Task: estimate the rVV10 result for the NaSrAs (110) surface (F-43m) (10.1 Å film).
Answer: calculated minimum direct band gap 0.930 eV

Q: What does hybrid DFT (HSE06) give for a (010)-oriented film of MgHgS2 (about 9 Å thick (on the ordered crystal's own axes))?
A: The calculated minimum direct band gap is 2.308 eV.